Calculated properties

crystal; space group; system; theory; remark; result
Ge2 La1 Pd1 Si1; I4mm; (100) surface plane, 4.4 Å thick film; HSE; doubtful; mean density of states in a window of roughly ±0.2 eV centred on E_F 0.398 states/eV per atom
ordered Ta₀.₃₇₅Nb₀.₆₂₅; P4/mmm; (110) surface plane, 11.6 Å thick film; v2-sregTM; -; mean density of states in a window of roughly ±0.2 eV centred on E_F 1.404 states/eV per atom
Ag1 Au1 Cu1 In1; P3m1; (112̄0) surface plane, 7.5 Å thick film; GGA-PBEsol; -; mean density of states in a window of roughly ±0.2 eV centred on E_F 0.378 states/eV per atom
LaSc2Al2; P4/mbm; (100) surface, 12.8 Å film; GGA-PBEsol; -; mean density of states in a window of roughly ±0.2 eV centred on E_F 1.221 states/eV per atom
La3 Mg3 Pd1 Pt2; P6̄2m; (101̄0) surface plane, 6.6 Å thick film; HSE; -; mean density of states in a window of roughly ±0.2 eV centred on E_F 0.578 states/eV per atom
full-Heusler TiMn₂Al; -; (110) surface plane, 10.4 Å thick film; r²SCAN; doubtful; "mean density of states in a window of roughly ±0.2 eV centred on E_F 0.591 states/eV per atom; spin polarization near E_F -19.43 %; maximum local spin moment 3.521 Bohr magnetons"
Hf2CuGe; -; (010) film, about 8 Å thick (on the ordered crystal's own axes), with Au for the outermost Cu; mBEEF; -; mean density of states in a window of roughly ±0.2 eV centred on E_F 0.749 states/eV per atom
In4 Sc5 Zr1; P4/mmm; (110) surface plane, 4.6 Å thick film; r²SCAN; -; mean density of states in a window of roughly ±0.2 eV centred on E_F 1.051 states/eV per atom
Al3 Si2 Y2; C2/m; (100) surface plane, 19.8 Å thick film; r²SCAN; -; mean density of states in a window of roughly ±0.2 eV centred on E_F 0.400 states/eV per atom
Ag2 Cu1 In4; C2/m; -; HSE; -; mean density of states in a window of roughly ±0.2 eV centred on E_F 0.327 states/eV per atom
B2 LaAg; -; (110) surface plane, 10.6 Å thick film; HSE; -; mean density of states in a window of roughly ±0.2 eV centred on E_F 0.803 states/eV per atom
In1 Se4 Sn3; P4/mmm; -; r2SCAN+SOC; -; mean density of states in a window of roughly ±0.2 eV centred on E_F 0.191 states/eV per atom
BaMg2PtAu; I4mm; (100) surface, 8.7 Å film; HSE; -; mean density of states in a window of roughly ±0.2 eV centred on E_F 0.344 states/eV per atom
Ag1 Pd5 Sn3; P6₃/mcm; (101̄0) surface plane, 13.7 Å thick film; GGA-PBEsol; doubtful; mean density of states in a window of roughly ±0.2 eV centred on E_F 0.398 states/eV per atom
Co1 Pt8; I4/mmm; (110) surface plane, 17.5 Å thick film; GGA-PBEsol; -; "mean density of states in a window of roughly ±0.2 eV centred on E_F 1.427 states/eV per atom; spin polarization near E_F -26.20 %; maximum local spin moment 2.133 Bohr magnetons"
Au5Ag6Ga; -; (001) film, about 12 Å thick ({110} on the underlying tetragonal axes), with In for the outermost Ag; r²SCAN; doubtful; mean density of states in a window of roughly ±0.2 eV centred on E_F 0.376 states/eV per atom
Mo3 Nb4 W2; P3̄m1; (112̄0) surface plane, 9.0 Å thick film; r²SCAN; -; mean density of states in a window of roughly ±0.2 eV centred on E_F 0.763 states/eV per atom
Ag2 Au5 Cu1; I4/mmm; (100) surface plane, 6.0 Å thick film; HSE; -; mean density of states in a window of roughly ±0.2 eV centred on E_F 0.277 states/eV per atom
Sc2Pt2Ga; Immm; (100) surface, 8.5 Å film; r2SCAN+SOC; -; mean density of states in a window of roughly ±0.2 eV centred on E_F 0.652 states/eV per atom
Ni1 Ru2 Sc3; P4/mmm; (110) surface plane, 9.0 Å thick film; WC; -; mean density of states in a window of roughly ±0.2 eV centred on E_F 0.783 states/eV per atom
Mn2 S4 Ti1; C2/m; -; BEEF-vdW; -; "mean density of states in a window of roughly ±0.2 eV centred on E_F 0.641 states/eV per atom; spin polarization near E_F -6.39 %; maximum local spin moment 2.590 Bohr magnetons"
Mg8ScPt6; R-3; (11-20) surface, 7.7 Å film; r2SCAN+SOC; -; mean density of states in a window of roughly ±0.2 eV centred on E_F 0.426 states/eV per atom
Hf1 Pb1 Pt1; -; (110)-oriented film, ~11 Å thick, outermost Pb replaced by Sn; r²SCAN; -; mean density of states in a window of roughly ±0.2 eV centred on E_F 0.380 states/eV per atom
TiTa2WN4; P3m1; (11-20) surface, 5.8 Å film; HSE; -; mean density of states in a window of roughly ±0.2 eV centred on E_F 0.438 states/eV per atom